[DD-PBE0 on HSE06 geometries] monoclinic HfO₂ (space group P2₁/c, No. 14), Ca_Hf–Cuᵢ complex, charge 0, spin 1/2, about C1 symmetry, nucleus: O with 1 Cu at 1.90 Å, 2 Hf at 2.06 to 2.14 Å and 1 Ca at 2.33 Å, 1.9 Å from the atom with the most spin: ¹⁷O A_iso = -43.3 MHz, A_dip(¹⁷O) (A∥ = A_iso + 2A_dip) = -15.2 MHz, oxygen-17 quadrupole coupling constant (QCC) = -3.76 MHz, integrated spin magnetization in the atom's Voronoi volume = 0.086 electrons
[PBEsol ΔSCF on r2SCAN geometries] diamond cubic Si (space group Fd-3m), Pt on Si's site next to interstitial Na, charge -1, atom: Na with 9 Si at 2.51 to 2.85 Å and 1 Pt at 2.67 Å, part of the defect (remark: such values missed their lab check, which had only other elements; the ground state's spin is unsure; one k-point can split like atoms by about 0.3 eV): Na 1s core-level binding energy shift relative to interstitial Na in charge state +1 = -0.83 eV
[HSE06 ΔSCF on r2SCAN geometries] 4H-SiC, B_C–Mg_Si complex, 4H polytype, charge -1, on the C site with 4 Si at 1.89 Å and the Si site with 4 C at 1.89 to 1.90 Å, atom: B with 3 Si at 1.91 to 1.92 Å and 1 Mg at 2.31 Å, part of the defect (remark: such values missed their lab check, which had only other elements): B 1s XPS chemical shift vs. B on the Si site (q = -1) = -1.87 eV
[r2SCAN ΔSCF on r2SCAN+rVV10 geometries] F-covered AlN(0001) (3 F per 4 topmost Al), surface Al atom (bonded to 3 N, and to F of the adsorbate; 1.7 Å below the adsorbate-free surface's top heavy atom) beside reacted CF2 (split into C (on Al and N) and 2 × F (on Al)), coverage 1.00 per nm² (remark: its lab check passed, but had no case like this; the slab has an unscreened polarization field; the slab's own field lowers the top's lines by roughly 0.55 eV against the substrate's; other products may be lower): Al 2p3/2 chemical shift referenced to the substrate's own Al 2p3/2 line = -0.07 eV, initial-state Al 2p3/2 chemical shift referenced to the substrate signal = -0.50 eV